First-principles data

bare α-Al2O3(1-102), C atom (in C2H3O2; bonded to 2 O and C) of reacted acetic acid (split into C2H3O2 (on Al) and H (on O)), coverage 0.82 per nm² by r²SCAN on r²SCAN+rVV10 geometries (remark: other products may be lower) => Bader charge of C (ground state) 1.67 e
clean Si0.5Ge0.5(100)-p(2×2) with buckled dimers, C atom (bonded to 3 C) of intact adsorbed Ru(EtCp)2, coverage 0.82 per nm² by r²SCAN on r²SCAN+rVV10 geometries (remark: one random arrangement of the alloy; partly dissociated, with a bond stretched by over 18%; less sure, as electrons probably drifted into a level that the hole pulls down) => Bader charge of C (with the core hole, counting its charge) -1.17 e, adsorbate's gain of Bader electrons with the core hole (which overstates the charge transfer) 0.36
HfO2(-111) (monoclinic, fluorinated, F coverage 18.3 nm⁻²), C atom (bonded to 3 H and In; one of 2 alike) of intact adsorbed InMe3, coverage 0.76 per nm² by r²SCAN on r²SCAN+rVV10 geometries (remark: the surface is metastable, as it has a lower form; partly dissociated, with a bond stretched by over 18%; at best metastable, as a reacted form is lower; a bond of the surface opens) => Bader charge of C (ground state) -0.41 e, Bader charge of C (with the core hole, counting its charge) -1.23 e, adsorbate's gain of Bader electrons with the core hole (which overstates the charge transfer) 0.12, range of the initial-state C 1s shifts over the like atoms (highest less lowest) 0.08 eV
clean Cu(111) surface, C atom (bonded to 3 H and Si) of intact adsorbed SiMe(OMe)3, coverage 1.14 per nm² by r²SCAN on r²SCAN+rVV10 geometries (remark: the hole is probably overscreened in this small cell) => Bader charge of C (with the core hole, counting its charge) -1.45 e, adsorbate's gain of Bader electrons with the core hole (which overstates the charge transfer) 0.45
bare InP(110), C atom (in C2H6N; bonded to 3 H and N; one of 2 alike) of reacted Sn(NMe2)4 (split into C6H18N3Sn (on In) and C2H6N (on P)), coverage 0.68 per nm² by r²SCAN on r²SCAN+rVV10 geometries (remark: other products may be lower) => Bader charge of C (ground state) 0.39 e, Bader charge of C (with the core hole, counting its charge) -0.78 e, adsorbate's gain of Bader electrons with the core hole (which overstates the charge transfer) 0.20
pristine AlN (10-10) facet, C atom (bonded to 3 H and N; one of 4 alike) of intact adsorbed Hf(NEtMe)4, coverage 0.59 per nm² by r²SCAN on r²SCAN+rVV10 geometries (remark: partly dissociated, with a bond stretched by over 18%; at best metastable, as a reacted form is lower) => Bader charge of C (ground state) 0.33 e, Bader charge of C (with the core hole, counting its charge) -0.79 e, adsorbate's gain of Bader electrons with the core hole (which overstates the charge transfer) 0.17, range of the initial-state C 1s shifts over the like atoms (highest less lowest) 0.81 eV
bare anatase TiO2(101), C atom (bonded to 3 H and N; one of 2 alike) of intact adsorbed SiMe3(NMe2), coverage 0.86 per nm² by r²SCAN on r²SCAN+rVV10 geometries => Bader charge of C (ground state) 0.32 e, Bader charge of C (with the core hole, counting its charge) -0.81 e, adsorbate's gain of Bader electrons with the core hole (which overstates the charge transfer) 0.13, range of the initial-state C 1s shifts over the like atoms (highest less lowest) 0.23 eV
low-cristobalite SiO2 (101) facet terminated by single silanols at 4.9/nm², C atom (in C2H3Cl2HfO2; bonded to 3 H and C) of the adsorbed product of the step O-HfCl3* + AcOH → O-HfCl2(OAc)* + HCl (earlier: HfCl4 binds at O-H and loses Cl as HCl), coverage 0.61 per nm² by r²SCAN on r²SCAN+rVV10 geometries (remark: the product may have lower forms) => Bader charge of C (ground state) 0.03 e, Bader charge of C (with the core hole, counting its charge) -1.11 e, adsorbate's gain of Bader electrons with the core hole (which overstates the charge transfer) 0.08